[PBE0-D3(BJ)/SMD//B3LYP-D4] Si–N bond cleavage in Si(CH3)3-NHSiH3 (SiCN cluster model) by two HF molecules in aqueous solution, 3 additional explicit water molecules, 1 M preassociated etchant, associative pathway (remark: this method missed its lab check; in ωB97M-V/SMD it lies below a neighboring minimum, so is no barrier from that side): ΔG‡(TS2) with respect to the separated reactants for Si–N bond scission at 25 °C = 24.7 kJ/mol